Calculated properties

r²SCAN gives AlSb (F-43m) with 6.25% of the Al atoms replaced by Be (1.1×10²¹ cm⁻³) (ordered array of charge-neutral dopants, undoped lattice constants from r2SCAN+rVV10) (remark: not checked against measurements) a mean linear lattice strain if the cell were freed of -0.536 %, a linear lattice strain per dopant density of -5.00 Å³ and a calculated change in the band gap from the dopants' lattice strain alone of -0.022 eV.
r²SCAN gives Cl-substituted α-Ga₂O₃ (R-3c, 1.04% Cl on the O site, 6.5×10²⁰ cm⁻³) (host at its undoped r2SCAN lattice constants, with an ordered array of neutral impurities) (remark: not checked against measurements) a mean linear lattice strain if the cell were freed of 0.388 %, a lattice strain along c if the cell were freed of 0.416 %, a lattice strain perpendicular to c if the cell were freed of 0.374 %, a linear lattice strain per dopant density of 5.99 Å³ and a calculated change in the band gap from the dopants' lattice strain alone of -0.130 eV.